## amorphous indium gallium zinc oxide with an atomic ratio of In:Ga:Zn = 1:1:4, H atom (of a hydroxyl; nearest O at 1.009 and 1.59 Å; its O has Zn at 2.02 Å (which has 4 O), In at 2.10 Å (4 O), Zn at 2.34 Å (5 O)) at interstitial H (charge -1; as a hydroxyl; nearest metals In at 2.5 Å, Zn at 2.7 Å, Zn at 2.7 Å, Zn at 2.7 Å and Zn at 2.7 Å)
r2SCAN meta-GGA results
remark: such values missed their lab check, which had only other elements; a learned potential made the glass; metals trap two of the electrons, and in HSE06 such forms are almost never as stable as charge +1; includes a lasting rearrangement of the glass
quadrupolar coupling C_Q(²H): 0.174 MHz
EFG tensor asymmetry: 0.09

## low-density amorphous structure of InGaZnO₄ at 5.53 grams per cubic centimetre, H atom (neighbours Ga at 1.61 Å (which has 4 O), Zn at 1.71 Å (4 O); nearest O at 2.35 and 2.68 Å) at interstitial H (charge -1; as H on metal; nearest metals Ga at 1.6 Å, Zn at 1.7 Å, Ga at 3.1 Å, Ga at 3.1 Å and Ga at 3.1 Å)
HSE06 on r2SCAN geometries results
remark: such values missed their lab check, which had only other elements; a learned potential made the glass; usually not the lowest form at this charge
quadrupolar coupling C_Q(²H): 0.087 MHz
EFG tensor asymmetry: 0.27